Calculated properties

| Formula | Case | Method | Remark | Result |
|---|---|---|---|---|
| near-interface V_O, amorphous Al2O3 on 1L WSe2 | a-Al2O3 side, 4.3 Å from interface 2, site with 3 Al nearest neighbors | HSE06+D3(BJ) | one site in one model; one charge is only metastable; includes a wider rearrangement of the stack; the defect moves or rebonds away from this site; not converged with the cell's size; a lower structure may be missing; this method missed its lab check | transition level above valence band of monolayer WSe2 (+2/+1) 2.98 eV; transition level below conduction band of monolayer WSe2 (+2/+1) -1.23 eV; transition level above valence band of amorphous Al2O3 (+2/+1) 5.27 eV; transition level below conduction band of amorphous Al2O3 (+2/+1) 0.17 eV |
| W vacancy near the interface of amorphous HfO2 on monolayer WSe2 | distance 3.2 Å from interface 1 into the WSe2 monolayer, site bonded to 6 Se atoms | r2SCAN+rVV10 | one site in one model; a metastable level in HSE06; the carrier is trapped on other atoms nearby; the defect moves or rebonds away from this site; the same calculation in HSE06 missed its lab check | transition level above valence band of monolayer WSe2 (+1/0) 0.42 eV; transition level above valence band of monolayer WSe2 (0/-1) 0.26 eV |